According to r2SCAN meta-GGA, Ca2LaCu2GaO7 (space group Ima2, orthorhombic) has an effective mass of holes in the b direction of 0.36 m_0 and a hole eff. mass (c direction) of 0.63 m_0.
According to r2SCAN meta-GGA, NaLiUS3 (space group P21/m) has an effective mass of holes in the b direction of 1.3 m_0.
At the r²SCAN+rVV10 level, KGdZnS3 (space group Cmcm, orthorhombic) shows a hole effective mass along [100] of 0.44 m_0, an effective mass of holes in the b direction of 3.2 m_0 and a hole eff. mass (c direction) of 7.3 m_0.
At the r2SCAN meta-GGA level, Sr2ZnTeS5 (space group Cmc21) shows a hole effective mass along [100] of 0.32 m_0, a hole eff. mass (c direction) of 0.56 m_0 and an effective mass of holes in the b direction of 0.73 m_0.
At the r²SCAN+rVV10 level, C19H15BBrNO2 (space group P-1, triclinic) shows a hole effective mass at 2° from [101] of 6.6 m_0 and a hole effective mass at 23° from the a axis of 15 m_0.
According to r2SCAN meta-GGA, LaTeF (space group P-6m2) has an effective mass of holes in the a–b plane of 0.85 m_0 and a hole eff. mass (c direction) of 1.1 m_0.
At the r²SCAN+rVV10 level, C14H19N3 (space group P21, monoclinic) shows an effective mass of holes in the b direction of 4.3 m_0 and a hole effective mass along [100] of 5.5 m_0.
According to r²SCAN+rVV10, Tl2Ag2HfSe4 (space group C2/m, monoclinic) has an effective mass of holes in the b direction of 0.43 m_0, an effective mass of holes at 3° to the bc-plane normal of 0.71 m_0 and a hole mass 3° off the c-axis of 1.7 m_0.